crystal	space group	system	measured	theory	remark	result
S	Pm-3m	(0 0 1) surface, 10.2 Å film	-	DFT-PBEsol	doubtful: the cells may differ in a second way, such as a distortion that only some of them made, so their differences needn't come from the stated change	average nearest-neighbor distance 2.394 Å; film thickness (nucleus to nucleus) 7.552 Å; minimum distance between any two atoms 2.250 Å
WC-type NbN	P-6m2	-	-	PW91	-	average DOS within approximately ±0.4 eV of the Fermi level 0.130 states/eV per atom
PdSeS	P2_1/c	neutral vacant S site, 24-atom cell, from the pure elements	-	DFT (LDA)	doubtful: it includes the strain energy of another functional's geometry	formation energy 2.7 eV
3R-MoTe2	-	-	MoTe2 (P63/mmc): density 7.7 g/cm³	rev-vdW-DF2	-	lattice parameter a 3.556 Å; c-axis length 21.16 Å; crystallographic density Dx 7.550 g/cm^3; average nearest-neighbor distance 2.739 Å; average spacing between adjacent layers 7.054 Å
SrCu2N2	P2/m	-	-	DFT-PBE	-	enthalpy of formation 0.2 eV atom⁻¹
CsO3Cl	R3m	-	-	DFT-PBE	-	highest phonon frequency at q = 0 for the cell used in the calculation 899.4 cm^-1
beta-FeB	Pnma	-	saturation moment per atom 0.56 μB (extrapolated to 0 K)	DFT-PBE	-	magnetization M 0.6 μB per atom
C	-	N on a lattice site in a sheet, 5.56% N	-	DFT-PBE	-	work function Φ 3.2 eV